Mg₇BiTe₈ [#8] (near configuration) was studied in DFT-LDA (remark: doubtful: it includes the strain energy of another functional's geometry), where its energy change ΔE on forming the pair from isolated defects equals -1.413 eV.
Within BEEF-vdW, TiSn₃SAsSe₆ [#8] (distant dopant pair) (remark: doubtful: it includes the strain energy of another functional's geometry) is found to have an energy change ΔE on forming the pair from isolated defects of 0.018 eV.
Bi₂CN₁₇ [#1] (intermediate pair) was studied in rVV10 (remark: doubtful: the reference from which the result counts may be unsound), where its energy change ΔE on forming the pair from isolated defects equals -0.881 eV.
Within HSE, Ba₄BO₇ [#1] (intermediate pair) (remark: doubtful: it includes the strain energy of another functional's geometry) is found to have an energy change ΔE on forming the pair from isolated defects of -0.848 eV.
Within GGA-PBEsol, BeAl₆P₂As₅ [#5] (near configuration) (remark: doubtful: the cell, or its vacuum, may be too small for this result) is found to have an energy change ΔE on forming the pair from isolated defects of 0.064 eV.
HfW₂MoSi₇As [#65] (distant dopant pair) was studied in r2SCAN-L (remark: doubtful: it includes the strain energy of another functional's geometry), where its energy change ΔE on forming the pair from isolated defects equals 0.093 eV.
Ge₆Si₉Sb [#1] (intermediate pair) was studied in PET-OMat-S (machine-learned potential) (remark: doubtful: the cell, or its vacuum, may be too small for this result), where its energy change ΔE on forming the pair from isolated defects equals 0.304 eV.
Within PET-OMat-S (machine-learned potential), AlCo₇Si₈ [#1] (intermediate pair) is found to have an energy change ΔE on forming the pair from isolated defects of 0.348 eV.
Within HSE03, Mn₆Al₁₁Tl [#2] (distant dopant pair) (remark: not the ground state; doubtful: it includes the strain energy of another functional's geometry) is found to have an energy change ΔE on forming the pair from isolated defects of -0.102 eV.
Within MS-PBEl, Nb2Pt2S7Br [P3m1] (middle pair) (remark: doubtful: it includes the strain energy of another functional's geometry) is found to have an energy change ΔE on forming the pair from isolated defects of 1.311 eV.
Ti₇RhAl₄C₄ [#12] (near configuration) was studied in PET-OMat-S (machine-learned potential), where its energy change ΔE on forming the pair from isolated defects equals -0.236 eV.
Within HSE, Y₈SbB₁₈ [#15] (distant dopant pair) (remark: doubtful: it includes the strain energy of another functional's geometry) is found to have an energy change ΔE on forming the pair from isolated defects of 0.303 eV.
Within PET-OMat-S (machine-learned potential), InSn₅O₃F₃Br₃ [#1] (near configuration) is found to have an energy change ΔE on forming the pair from isolated defects of -0.039 eV.
Within HSE06+D3(BJ), Zr₂Pt₄S₆AsSe₅ [#8] (distant dopant pair) (remark: doubtful: it includes the strain energy of another functional's geometry) is found to have an energy change ΔE on forming the pair from isolated defects of 1.769 eV.
Cd₄P₇Te [#1] (near configuration) was studied in r²SCAN, where its energy change ΔE on forming the pair from isolated defects equals -1.559 eV.
Rb5RaK4Cu2Sb4 [Cm] (close pair) was studied in GGA-PBEsol (remark: doubtful), where its energy change ΔE on forming the pair from isolated defects equals 0.024 eV.
Within HSE, WV₂O₅N [#7] (distant dopant pair) (remark: doubtful: it includes the strain energy of another functional's geometry) is found to have an energy change ΔE on forming the pair from isolated defects of -0.044 eV.
Rh₁₅Ir₂Pt₁₉ [#8] (intermediate pair) was studied in HSE (remark: doubtful: it includes the strain energy of another functional's geometry), where its energy change ΔE on forming the pair from isolated defects equals 0.042 eV.
Cd25Fe2S27 [Imm2] (close pair) was studied in r2SCAN+rVV10 (remark: doubtful: it includes the strain energy of another functional's geometry), where its energy change ΔE on forming the pair from isolated defects equals -0.234 eV.
Within r²SCAN, Zn₁₃Fe₂S₆Se₉ [#1] (distant dopant pair) (remark: doubtful: the reference from which the result counts may be unsound) is found to have an energy change ΔE on forming the pair from isolated defects of -0.019 eV.
Within DFT-LDA, Ge₃Bi₁₀Se₂Te₂₁ [#143] (near configuration) (remark: doubtful: it includes the strain energy of another functional's geometry) is found to have an energy change ΔE on forming the pair from isolated defects of -0.523 eV.
Co₃Ni₂ZnSi₉ [#15] (distant dopant pair) was studied in GGA-PBEsol (remark: doubtful: the cell, or its vacuum, may be too small for this result), where its energy change ΔE on forming the pair from isolated defects equals 0.190 eV.
Within SevenNet-0 (machine-learned potential), Ni₅SbGe₂S₈ [#111] (intermediate pair) is found to have an energy change ΔE on forming the pair from isolated defects of -0.541 eV.
CdIn5Al6N12 [Amm2] (close pair) was studied in MACE-MPA-0 (machine-learned potential), where its energy change ΔE on forming the pair from isolated defects equals 0.351 eV.